Q: What does r2SCAN give for CdSe (space group F-43m) (tensile loading in the [100] direction, uniaxial stress state)?
A: The ΔV/V_0 at 1% tensile strain is 0.2 %, the ΔV/V_0 at 2.5% tensile strain is 0.4 %, the ΔV/V_0 at 5% tensile strain is 0.7 %, the ΔV/V_0 at 7.5% tensile strain is 1.1 %, the ΔV/V_0 at 10% tensile strain is 1.4 % and the ΔV/V_0 at 12.5% tensile strain is 1.8 %.

Q: What does r2SCAN give for TaN (space group P-62m) (ε phase, (01-10)[2-1-10] shear, other stress components relaxed)?
A: The relative volume change at 1.4% shear strain is 0.0 %, the relative volume change at 3.5% shear strain is 0.0 %, the relative volume change at 7% shear strain is 0.1 %, the relative volume change at 10.5% shear strain is 0.2 %, the relative volume change at 14% shear strain is 0.3 % and the relative volume change at 17.5% shear strain is 0.5 %.

Task: estimate the r2SCAN result for RuAl (space group Pm-3m) (tensile loading in the [210] direction, uniaxial stress state) (remark: past the first instability in r2SCAN).
Answer: ΔV/V_0 at 17.5% tensile strain 8.4 %, ΔV/V_0 at 19.1% tensile strain 9.0 %, ΔV/V_0 at 19.7% tensile strain 9.3 %, ΔV/V_0 at 20% tensile strain 9.4 %, ΔV/V_0 at 20.6% tensile strain 9.4 % and ΔV/V_0 at 21.2% tensile strain 8.2 %

Task: estimate the r2SCAN result for Ru (space group Fm-3m) (tensile axis [100], superimposed isotropic tension held at 2 GPa, remaining stresses relaxed, with the hydrostatically expanded crystal as the stress and strain reference) (remark: past the first instability in r2SCAN).
Answer: ΔV/V_0 at 7.5% tensile strain 3.1 %, ΔV/V_0 at 10% tensile strain 4.4 %, ΔV/V_0 at 12.5% tensile strain 5.7 %, ΔV/V_0 at 15% tensile strain 7.1 %, ΔV/V_0 at 17.5% tensile strain 8.4 % and ΔV/V_0 at 20% tensile strain 9.7 %

Q: What does r2SCAN give for an ordered alloy formed by replacing 1 out of every 8 P atoms with Sb in InP (space group F-43m) (F-43m In8P7Sb cell, zero net charge, [111] tensile loading, transverse and shear stresses relaxed)?
A: The ΔV/V_0 at 15% tensile strain is 10.4 %, the ΔV/V_0 at 17.5% tensile strain is 13.0 % and the ΔV/V_0 at 20% tensile strain is 16.5 %.

Q: What does r2SCAN give for MgAl2O4 (space group Fd-3m) (spinel structure, in shear on (111) along [-1-12], other stresses relaxed)?
A: The relative volume change at 1.4% shear strain is 0.0 %, the relative volume change at 3.5% shear strain is 0.0 %, the relative volume change at 7% shear strain is 0.0 %, the relative volume change at 10.5% shear strain is 0.0 %, the relative volume change at 14% shear strain is 0.0 % and the relative volume change at 17.5% shear strain is 0.2 %.

Q: What does r2SCAN give for Ni2Al3 (space group P-3m1) (Ni2Al3-type (D5₁₃), [2-1-10] uniaxial-stress tension)?
A: The ΔV/V_0 at 15% tensile strain is 10.0 %.